DFT results

beta-Ga2O3, N(O)-S(O) associate, in its lowest form at each charge by HSE (remark: not checked against measurements) => ΔE^f (q = -1, EF = Ev, hydrostatic, ΔV/V0 = -1.5%) 244 meV, ΔE^f (q = -1, EF = Ev, hydrostatic, ΔV/V0 = +1.5%) -236 meV, strain-induced shift in formation energy under -2% in-plane biaxial strain on (001), q = -1, EF = E_VBM 343 meV, strain-induced shift in formation energy under +2% in-plane biaxial strain on (001), q = -1, EF = E_VBM -409 meV, strain-induced shift in formation energy for charge state q = -1 with EF at the valence band maximum, uniaxial stress along [100], ε = -1% 27 meV, strain-induced shift in formation energy for charge state q = -1 with EF at the valence band maximum, uniaxial stress along [100], ε = +1% -29 meV
cubic GaAs, O(As)-Sn(Ga) associate, in its lowest form at each charge by HSE => ΔE^f (q = 0, hydrostatic, ΔV/V0 = -1.5%) -81 meV, ΔE^f (q = 0, hydrostatic, ΔV/V0 = +1.5%) 75 meV, ΔEf at -2% biaxial strain in the (001) plane, lowest-energy defect orientation, q = 0 -177 meV, ΔEf at +2% biaxial strain in the (001) plane, lowest-energy defect orientation, q = 0 86 meV, change in defect formation energy at -1% strain under uniaxial stress along [110] for charge state 0, most favorable orientation -84 meV, change in defect formation energy at +1% strain under uniaxial stress along [110] for charge state 0, most favorable orientation -29 meV
diamond cubic Si (#227), As(Si)-Se(Si) associate, in its lowest form at each charge by HSE => ΔE^f (q = 0, hydrostatic, ΔV/V0 = -1.5%) 66 meV, ΔE^f (q = 0, hydrostatic, ΔV/V0 = +1.5%) -70 meV, ΔEf at -2% biaxial strain in the (001) plane, lowest-energy defect orientation, q = 0 42 meV, ΔEf at +2% biaxial strain in the (001) plane, lowest-energy defect orientation, q = 0 -192 meV, change in defect formation energy at -1% strain under uniaxial stress along [110] for charge state 0, most favorable orientation -18 meV, change in defect formation energy at +1% strain under uniaxial stress along [110] for charge state 0, most favorable orientation -67 meV
beta-Si3N4, Ge(Si)-P(Si) associate, in its lowest form at each charge by HSE (remark: not checked against measurements) => ΔE^f (q = +1, EF = Ev, hydrostatic, ΔV/V0 = -1.5%) 24 meV, ΔE^f (q = +1, EF = Ev, hydrostatic, ΔV/V0 = +1.5%) -23 meV, strain-induced shift in formation energy under -2% in-plane biaxial strain on (001), q = +1, EF = E_VBM 86 meV, strain-induced shift in formation energy under +2% in-plane biaxial strain on (001), q = +1, EF = E_VBM -82 meV, strain-induced shift in formation energy for the lowest-energy defect orientation, uniaxial stress along [100], -1% strain, q = +1, EF = E_VBM 4 meV, strain-induced shift in formation energy for the lowest-energy defect orientation, uniaxial stress along [100], +1% strain, q = +1, EF = E_VBM -21 meV
rhombohedral perovskite LaAlO3, F(O)-Sr(La) associate, in its lowest form at each charge by HSE (remark: rough, as the host's stress is far from linear; the supercell may bias an open shell's anisotropy; depends on the cell's size; not checked against measurements) => ΔE^f (q = +1, EF = Ev, hydrostatic, ΔV/V0 = -1.5%) 23 meV, ΔE^f (q = +1, EF = Ev, hydrostatic, ΔV/V0 = +1.5%) -28 meV, strain-induced shift in formation energy for the lowest-energy defect orientation, uniaxial stress along [100], +1% strain, q = +1, EF = E_VBM -6 meV
wurtzite GaN (#186), Sn(Ga)-N(i) associate, in its lowest form at each charge by HSE (remark: the pair may not be bound; not checked against measurements) => ΔE^f (q = +2, EF = Ev, hydrostatic, ΔV/V0 = -1.5%) 377 meV, ΔE^f (q = +2, EF = Ev, hydrostatic, ΔV/V0 = +1.5%) -365 meV, strain-induced shift in formation energy under -2% in-plane biaxial strain on (001), q = +2, EF = E_VBM 1012 meV, strain-induced shift in formation energy under +2% in-plane biaxial strain on (001), q = +2, EF = E_VBM -694 meV, strain-induced shift in formation energy for the lowest-energy defect orientation, uniaxial stress along [100], -1% strain, q = +2, EF = E_VBM 193 meV, strain-induced shift in formation energy for the lowest-energy defect orientation, uniaxial stress along [100], +1% strain, q = +2, EF = E_VBM -120 meV
4H-SiC (P63mc), N on C's site next to Sc on Si's site, in its lowest form at each charge by HSE (remark: not checked against measurements) => ΔE^f (q = 0, hydrostatic, ΔV/V0 = -1.5%) 142 meV, ΔE^f (q = 0, hydrostatic, ΔV/V0 = +1.5%) -139 meV, change in defect formation energy at -2% biaxial strain in the (001) plane for charge state 0 453 meV, change in defect formation energy at +2% biaxial strain in the (001) plane for charge state 0 -476 meV, change in defect formation energy at -1% strain under uniaxial stress along [100] for charge state 0, most favorable orientation 56 meV, change in defect formation energy at +1% strain under uniaxial stress along [100] for charge state 0, most favorable orientation -112 meV
cubic Sc2O3 (#206), N(O)-v(Sc) associate, in its lowest form at each charge by HSE (remark: the supercell may bias an open shell's anisotropy; not checked against measurements) => ΔE^f (q = +1, EF = Ev, hydrostatic, ΔV/V0 = -1.5%) 10 meV, ΔE^f (q = +1, EF = Ev, hydrostatic, ΔV/V0 = +1.5%) -28 meV, strain-induced change in formation energy of the defect in charge state +1 with the Fermi level at the valence band maximum, most favourable orientation, (001) biaxial strain of -2% -66 meV, strain-induced change in formation energy of the defect in charge state +1 with the Fermi level at the valence band maximum, most favourable orientation, (001) biaxial strain of +2% -50 meV, strain-induced shift in formation energy for the lowest-energy defect orientation, uniaxial stress along [110], -1% strain, q = +1, EF = E_VBM -40 meV, strain-induced shift in formation energy for the lowest-energy defect orientation, uniaxial stress along [110], +1% strain, q = +1, EF = E_VBM -12 meV
m-HfO2, Sr(Hf)-Cu(i) associate, in its lowest form at each charge by HSE (remark: the supercell may bias an open shell's anisotropy; not checked against measurements) => ΔE^f (q = 0, hydrostatic, ΔV/V0 = -1.5%) 386 meV, ΔE^f (q = 0, hydrostatic, ΔV/V0 = +1.5%) -384 meV, change in defect formation energy at -2% biaxial strain in the (001) plane for charge state 0 781 meV, change in defect formation energy at +2% biaxial strain in the (001) plane for charge state 0 -749 meV, ΔEf (q = 0) at -1% strain under uniaxial stress along [100] 192 meV, ΔEf (q = 0) at +1% strain under uniaxial stress along [100] -197 meV
baddeleyite (ZrO2), Sc(Zr), in its lowest form at each charge by HSE (remark: not checked against measurements) => ΔE^f (q = -1, EF = Ev, hydrostatic, ΔV/V0 = -1.5%) 6 meV, ΔE^f (q = -1, EF = Ev, hydrostatic, ΔV/V0 = +1.5%) 9 meV, strain-induced shift in formation energy under -2% in-plane biaxial strain on (001), q = -1, EF = E_VBM 107 meV, strain-induced shift in formation energy under +2% in-plane biaxial strain on (001), q = -1, EF = E_VBM -54 meV, strain-induced shift in formation energy for charge state q = -1 with EF at the valence band maximum, uniaxial stress along [100], ε = -1% 37 meV, strain-induced shift in formation energy for charge state q = -1 with EF at the valence band maximum, uniaxial stress along [100], ε = +1% -35 meV
MgO (#225), B(Mg)-Ti(Mg) associate, in its lowest form at each charge by HSE (remark: not checked against measurements) => ΔE^f (q = +3, EF = Ev, hydrostatic, ΔV/V0 = -1.5%) 98 meV, ΔE^f (q = +3, EF = Ev, hydrostatic, ΔV/V0 = +1.5%) -102 meV, strain-induced change in formation energy of the defect in charge state +3 with the Fermi level at the valence band maximum, most favourable orientation, (001) biaxial strain of -2% 242 meV, strain-induced change in formation energy of the defect in charge state +3 with the Fermi level at the valence band maximum, most favourable orientation, (001) biaxial strain of +2% -154 meV, strain-induced shift in formation energy for the lowest-energy defect orientation, uniaxial stress along [110], -1% strain, q = +3, EF = E_VBM 95 meV, strain-induced shift in formation energy for the lowest-energy defect orientation, uniaxial stress along [110], +1% strain, q = +3, EF = E_VBM 67 meV
fcc Co, Cd(Co) by RPBE (remark: this method missed its lab check) => change in defect formation energy at -1.5% volumetric strain under hydrostatic deformation 161 meV, change in defect formation energy at +1.5% volumetric strain under hydrostatic deformation -156 meV, strain-induced change in formation energy, (111) biaxial strain of -2% 320 meV, strain-induced change in formation energy, (111) biaxial strain of +2% -296 meV, change in defect formation energy at -1% strain under uniaxial stress along [100] 28 meV, change in defect formation energy at +1% strain under uniaxial stress along [100] -29 meV
Si2N2O (#36), C(N)-v(O) associate, in its lowest form at each charge by HSE (remark: not checked against measurements) => ΔE^f (q = +1, EF = Ev, hydrostatic, ΔV/V0 = -1.5%) 119 meV, ΔE^f (q = +1, EF = Ev, hydrostatic, ΔV/V0 = +1.5%) -143 meV, strain-induced shift in formation energy under -2% in-plane biaxial strain on (001), q = +1, EF = E_VBM 65 meV, strain-induced shift in formation energy under +2% in-plane biaxial strain on (001), q = +1, EF = E_VBM -333 meV, strain-induced shift in formation energy for charge state q = +1 with EF at the valence band maximum, uniaxial stress along [100], ε = -1% -65 meV, strain-induced shift in formation energy for charge state q = +1 with EF at the valence band maximum, uniaxial stress along [100], ε = +1% 41 meV
rutile SnO2, Zn(Sn)-H(i) associate, in its lowest form at each charge by HSE (remark: the supercell may bias an open shell's anisotropy; not checked against measurements) => ΔE^f (q = 0, hydrostatic, ΔV/V0 = -1.5%) 74 meV, ΔE^f (q = 0, hydrostatic, ΔV/V0 = +1.5%) -82 meV, change in defect formation energy at -2% biaxial strain in the (001) plane for charge state 0 168 meV, change in defect formation energy at +2% biaxial strain in the (001) plane for charge state 0 -210 meV, change in defect formation energy at -1% strain under uniaxial stress along [100] for charge state 0, most favorable orientation 13 meV, change in defect formation energy at +1% strain under uniaxial stress along [100] for charge state 0, most favorable orientation -26 meV
α-quartz SiO2 (#154), Al(Si)-N(O) associate, in its lowest form at each charge by HSE (remark: the supercell may bias an open shell's anisotropy; depends on the cell's size; not checked against measurements) => ΔE^f (q = +1, EF = Ev, hydrostatic, ΔV/V0 = -1.5%) -28 meV, ΔE^f (q = +1, EF = Ev, hydrostatic, ΔV/V0 = +1.5%) 40 meV, strain-induced shift in formation energy under -2% in-plane biaxial strain on (001), q = +1, EF = E_VBM 59 meV, strain-induced shift in formation energy under +2% in-plane biaxial strain on (001), q = +1, EF = E_VBM -16 meV, strain-induced shift in formation energy for the lowest-energy defect orientation, uniaxial stress along [100], -1% strain, q = +1, EF = E_VBM -74 meV, strain-induced shift in formation energy for the lowest-energy defect orientation, uniaxial stress along [100], +1% strain, q = +1, EF = E_VBM -87 meV
sphalerite ZnTe, P(Te)-v(Zn) associate, in its lowest form at each charge by HSE (remark: not checked against measurements) => ΔE^f (q = -1, EF = Ev, hydrostatic, ΔV/V0 = -1.5%) -61 meV, ΔE^f (q = -1, EF = Ev, hydrostatic, ΔV/V0 = +1.5%) 43 meV, strain-induced change in formation energy of the defect in charge state -1 with the Fermi level at the valence band maximum, most favourable orientation, (001) biaxial strain of -2% -313 meV, strain-induced change in formation energy of the defect in charge state -1 with the Fermi level at the valence band maximum, most favourable orientation, (001) biaxial strain of +2% -136 meV, strain-induced shift in formation energy for the lowest-energy defect orientation, uniaxial stress along [110], -1% strain, q = -1, EF = E_VBM -126 meV, strain-induced shift in formation energy for the lowest-energy defect orientation, uniaxial stress along [110], +1% strain, q = -1, EF = E_VBM -41 meV